Simulation summary

When In5AsSb4 (R3m) (+4.5% biaxial strain in the (0001) plane) is calculated with r²SCAN, the cell length a is 4.783 Å, the c-axis length is 54.65 Å, the crystal density is 5.227 g/cm3, the average nearest-neighbour interatomic distance is 2.807 Å, the distance from antimony to the closest atom in its first coordination shell is 2.841 Å and the longest Sb–neighbour distance in the first coordination sphere is 2.898 Å. We ran r²SCAN on Bi2 P2 Ti3 Zr1 (P$\bar{6}$m2) (P3m1-ordered, unlike-pair fraction 23%) (remark: doubtful: a label or description may not fit the structure that was computed) and found that its cell length a is 3.726 Å and its c-axis length is 26.08 Å.